Computed values

Compound & Symmetry & Case & Functional & Remark & Work function [eV] & lab value \\
\hline
PtCuAl$_4$ & R$\bar{3}$m & (11$\bar{2}$0)-oriented surface, 8.2 Å film & PBEsol & - & 4.52 & - \\
CaF2-type cobalt disilicide & - & (1 1 0)-oriented surface, 5.6 Å film & PBEsol & - & 4.93 & CoSi2 (Fm-3m): work function = 4.55 eV (polycrystal) \\
L12 AgPt$_3$ & - & (1 1 1)-oriented surface, 6.8 Å film & r2SCAN+rVV10 & - & 5.49 & - \\
Sr$_2$Pb$_3$ & P4/mbm & (1 0 0)-oriented surface, 12.6 Å film & optB88-vdW & - & 3.24 & - \\
ScGa & Pm$\bar{3}$m & (1 1 0)-oriented surface, 4.7 Å film & LDA & - & 3.84 & - \\
Heusler LiNi$_2$Sn & - & (1 1 0)-oriented surface, 4.2 Å film & r²SCAN & - & 3.82 & - \\
CuO & P42/mmc & (101) surface, 5.1 Å film & RPBE & - & 5.42 & CuO (tenorite, C2/c): work function = 5.3 eV \\
TiNbSi$_4$ & F222 & (1 1 0)-oriented surface, 8.3 Å film & PBEsol & - & 4.28 & - \\
ThCu$_2$Si$_2$ & P4/nmm & (1 0 0)-oriented surface, 4.1 Å film & PBEsol & - & 4.15 & - \\
TiRe & Cmmm & (0 1 0)-oriented surface, 13.7 Å film & PBE & - & 4.77 & - \\
MnSi2 & I4/mcm & (101) surface, 3.6 Å film & r²SCAN & doubtful & 4.73 & - \\
MoP2 & C2/m & (100) surface, 7.4 Å film & PBEsol & - & 4.72 & - \\
SnS$_2$ (tin disulfide) & - & $\mathrm{Br_{S}}$ in a sheet, 1 in 24 & r²SCAN & - & 5.29 & - \\
rutile vanadium dioxide & P4$_2$/mnm & (1 0 0)-oriented surface, 6.8 Å film & r²SCAN & - & 5.60 & VO2 (P21/c): work function = 4.81 eV \\
CoAuPb$_4$ & I422 & (1 0 0)-oriented surface, 10.3 Å film & PBEsol & - & 3.84 & - \\
RuNi & P4/mmm & (110) surface, 12.8 Å film & PBE & - & 4.87 & - \\